First-principles data

- rhombohedral Ca2Ga2LaZn2 (space group R-3m): r²SCAN interband ε2 (0.5 eV) 47, interband ε2 (0.75 eV) 31, interband ε2 (1 eV) 27, interband ε2 (1.25 eV) 31, interband ε2 (1.5 eV) 20, interband ε2 (2 eV) 14
- Fr3VOF5 (space group I4mm): r2SCAN+U energy of formation -2.95 eV/atom
- V4OF11 (space group P1): r2SCAN+U effective density of valence states at 300 K 2.2e+20 per cm³, distance to the next valence band of its spin 0.09 eV
- monoclinic AlCl6I (space group P21): r2SCAN+rVV10 electrons per atom (filled shells, Al 3p) 1.5, electrons per atom (filled shells, I 5p) 3.9, electrons per atom (filled shells, Cl 3p) 5.4, band centre from the valence band top (filled shells, Cl 3p) -2.04 eV